Simulation summary

Ge(100)-(2×1), with one F on each dimer atom, etch step (*Ge)2(*GeF)GeF + H2O(g) + H2O(g) → (*Ge)2(*GeF)Ge(OH) + HF(g) + H2O(g) (H2O replacing F, with a second H2O as the proton's relay), 1.28 nm² cell; RPBE//r2SCAN+rVV10 (remark: r2SCAN+rVV10 missed its lab check on barriers); reaction barrier measured from the adsorbed initial state 0.19 eV; ETS (relative to separated reactants) -0.15 eV; E(TS) − E(adsorbed products) 0.15 eV; overall activation energy (maximum energy rise from any state to any later state, desorption included) 0.57 eV
α-quartz SiO₂(0001) slab terminated with 9.7 fluorine atoms per nm², etch step (*O)SiF3 + ClF3(g) → *OClF2 + SiF4(g) (ClF3 breaking the last Si-O back bond; once the site has reacted with 1 HF), 1.44 nm² cell; r2SCAN+rVV10 (remark: this method missed its lab check on barriers; a higher saddle may lie on the way; a lower path may exist; the saddle covers only a later part of the step); reaction barrier measured from the adsorbed initial state 1.59 eV; ETS (relative to separated reactants) 1.29 eV; overall activation energy (maximum energy rise from any state to any later state, desorption included) 1.59 eV
Cl-terminated Si(111), reaction SiH4(g) + Cl* → SiH3* + HCl(g) (exchange with a surface group; the two bonds swap partners) at a surface Si atom, 1.15 nm² cell; HSE06-D3(BJ)//r2SCAN+rVV10 (remark: not checked against measurements; a lower path may exist); ΔE‡ relative to the adsorbed reactants 4.05 eV; energy of the transition state with respect to the infinitely separated reactants 3.87 eV; E(TS) − E(adsorbed products) 3.57 eV; overall activation energy (maximum energy increase from any state to any later state, including desorption) 4.05 eV
β-Si₃N₄(0001) (NH₂: 6.0 nm⁻², NH: 6.0 nm⁻²), etch step (*N)2(*NH)SiBr + HF(g) + H2O(g) → (*N)2(*NH)SiF + HBr(g) + H2O(g) (HF replacing Br, with H2O as the proton's relay), 1.50 nm² cell; RPBE//r2SCAN+rVV10 (remark: r2SCAN+rVV10 missed its lab check on barriers; a higher saddle may lie on the way; a proton is already shared or passed in the adsorbed state; the saddle covers only part of the step); reaction barrier measured from the adsorbed initial state 1.45 eV
otherwise uncovered (2×1) Si(001) with SB steps in the rebonded configuration, reaction Cl* + H* → HCl(g) (recombinative desorption) at the two atoms of the upper terrace's last dimer (Ge-Cl and Ge-H), 4.73 nm² cell; rev-vdW-DF2//r2SCAN+rVV10 (remark: r2SCAN+rVV10 missed its lab check on barriers; a structure isn't fully relaxed; the saddle may be that of another motion; the steps were kept buckled, though a level form with spins is lower in some methods); forward activation energy 1.53 eV; reverse activation barrier measured from the adsorbed final state 0.11 eV; overall activation energy, largest rise from any state to a later one, with desorption included 1.60 eV